{"compound": "amorphous SiO2 with 4.1 OH per nm²", "system": "band of the C-C stretch of CH3 bonded to C (mixed with the C-C stretch of CH2 bonded to C and Si; one mode per cell) at the reacting site before the step O-H* + O-Si(nPr)Cl2* → (O)2Si(nPr)Cl* + HCl (earlier: Si(nPr)Cl3 binds at O-H and loses Cl as HCl), 1.5 nm² cell", "method": "r2SCAN+rVV10", "remark": "not checked against measurements; one small patch, and a learned potential made the glass", "infrared intensity per cell for polarization perpendicular to the surface [km/mol]": 0.3}